Compound  Symmetry  Case  Functional  Result
ScSbSe$_{3}$  -  Ge-on-Sb substitution in a sheet, 1 out of 4  r²SCAN  computed widest band gap in the vicinity of the Fermi level 0.840 eV; computed occupied-unoccupied gap 0.000 eV
monoclinic Hf$_{2}$BaO$_{5}$  C2/m  Ca-on-Ba substitution (12-fold site), 1 out of 6  r²SCAN  computed widest band gap in the vicinity of the Fermi level 4.042 eV; computed occupied-unoccupied gap 4.042 eV
orthorhombic HfCaSr$_{5}$O$_{8}$  Immm  -  MACE-MPA-0 (machine-learned potential)  G$_{VRH}$ 55.12 GPa; Hill-averaged Young's modulus 135.8 GPa; maximum phonon frequency at Γ (simulation cell) 552.7 cm^-1; Sr$_{6}$HfO$_{8}$–Ca$_{6}$HfO$_{8}$ mixing energy (Fm$\bar{3}$m endmembers as reference) 12.73 meV atom⁻¹; isotropic Poisson ratio (VRH) 0.232; longitudinal wave speed c$_{L}$ in a polycrystal 5.595 km s⁻¹
Hf2ZrS2Se4  C2/m  -  MACE-MPA-0+D3(BJ) (machine-learned potential)  softest optical mode frequency at q = 0 (negative if unstable) 45.23 cm^-1